crystal; symmetry; functional; volume per atom [Å^3/atom]
Au3Sr; R-3m, #166; PBEsol; 23
Ga2Ni2LaMg; P-3m1, #164; PBEsol; 18